First-principles data

Calculations on orthorhombic ScAlN2(010) [wurtzite (10-10)] covered by tetragonal hafnium oxide (001) with r2SCAN+rVV10 yield a W_sep of 2.28 J/m2, a shortest distance across the interface of 2.06 Å and an interface dipole potential of 2.12 eV.
With r2SCAN+rVV10, we obtain for Fm-3m SrF2(110) on I4/mmm Bi2O2Se(103) a W_sep of 0.488 J/m2, a shortest distance across the interface of 2.49 Å and an interface dipole potential of -1.08 eV.
Calculations on cubic scandium fluoride (100) covered by cubic titanium nitride (100) with r2SCAN+rVV10 (remark: this method failed a lab check: work of separation) yield a W_sep of 0.556 J/m2.
With r2SCAN+rVV10, we obtain for tetragonal hafnium oxide (001) covered by orthorhombic calcium sulfate (010), lattice match 3 a W_sep of 0.734 J/m2, a shortest distance across the interface of 2.44 Å and an interface dipole potential of -0.494 eV.
With r2SCAN+rVV10, we obtain for cubic yttrium dihydride (111) covered by tetragonal zirconium dihydride (101) a W_sep of 1.54 J/m2, a shortest distance across the interface of 1.95 Å and a work function difference (film minus the substrate) of 0.951 eV.
With r2SCAN+rVV10, we obtain for hexagonal perovskite Ba5Ta4O15(0001) covered by trigonal magnesium chloride (0001) a W_sep of 0.231 J/m2, a shortest distance across the interface of 3.32 Å and an interface dipole potential of 0.167 eV.
Calculations on rock-salt magnesium oxide (100) covered by monoclinic zirconium tritelluride (001) with r2SCAN+rVV10 (remark: this method failed a lab check: work of separation) yield a W_sep of 0.378 J/m2.
Calculations on tetragonal yttrium disilicide (103) covered by hexagonal magnesium(10-10) with r2SCAN+rVV10 yield a W_sep of 1.37 J/m2, a shortest distance across the interface of 2.56 Å and a work function difference (film minus the substrate) of -0.693 eV.
Calculations on tetragonal silver aluminum sulfide (103) covered by cubic lithium chloride (100) with r2SCAN+rVV10 yield a W_sep of 0.376 J/m2, a shortest distance across the interface of 2.19 Å and an interface dipole potential of -1.60 eV.
Calculations on hexagonal gallium nitride (11-20) covered by hexagonal hafnium(0001), lattice match 4 with r2SCAN+rVV10 (remark: this method failed a lab check: work of separation) yield a W_sep of 3.25 J/m2.
With r2SCAN+rVV10, we obtain for rhombohedral antimony triiodide (10-11) covered by hexagonal cadmium selenide (11-20) a W_sep of 0.204 J/m2, a shortest distance across the interface of 2.99 Å and an interface dipole potential of 0.0472 eV.
With r2SCAN+rVV10, we obtain for Pm-3m NdCd(110) on Fm-3m CdF2(110) (remark: this method failed a lab check: work of separation) a W_sep of 2.40 J/m2.